DFT results

Within r2SCAN, Li₂Mg₃Ti₆O₁₆ (P2₁, No. 4) is found to have a max. principal κ_L (300 K, BTE, r2SCAN) of 4.93 W/mK.